DFT results

Within r2SCAN+D3(BJ), a neutral vacancy on the P sublattice (V_P) in antimony phosphide in R3m (32-atom cell, Sb-rich growth conditions) (remark: doubtful) is found to have a formation energy of 1.56 eV. Neutral interstitial H (H_i) in K3TeH in Pm-3m (40-atom host supercell, chemical potentials taken from the elemental phases) was studied in LDA (remark: doubtful: it includes the strain energy of another functional's geometry), where its formation energy equals 1.27 eV. Within PET-OMat-S (machine-learned potential), a neutral vacancy on the Nb sublattice (V_Nb) in LiSc2NbO6 in R3 (40-atom host supercell, chemical potentials taken from the elemental phases) is found to have a formation energy of 15.53 eV. Within vdW-DF2, a neutral vacancy on the Zr sublattice (V_Zr) (site 2 of 2) in Zr2Ta2WC5 in Cm (30-atom host supercell, chemical potentials taken from the elemental phases) (remark: doubtful: it includes the strain energy of another functional's geometry) is found to have a formation energy of 4.25 eV. Within LDA, a neutral Na-on-Sn antisite (Na_Sn) (3-fold site) in KNaSn2Cl6 in R3 (30-atom host supercell, chemical potentials taken from the elemental phases) (remark: doubtful: it includes the strain energy of another functional's geometry) is found to have a formation energy of -1.07 eV. Within r2SCAN+SOC, a neutral vacancy on the Al sublattice (V_Al) in Hf2Ti2Al3 in Cmmm (28-atom host supercell, chemical potentials taken from the elemental phases) (remark: doubtful: it includes the strain energy of another functional's geometry) is found to have a formation energy of 2.89 eV. Within r2SCAN+D3(BJ), a neutral Bi-on-Sb antisite (Bi_Sb) (site 2 of 2) in Bi4Sb2SeTe8 in P3m1 (45-atom host supercell, chemical potentials taken from the elemental phases) is found to have a formation energy of -0.37 eV. Within MACE-MPA-0 (machine-learned potential), the neutral H interstitial (H_i) in CaPt4Ge2 in P42/mnm (28-atom host supercell, chemical potentials taken from the elemental phases) is found to have a formation energy of 0.29 eV.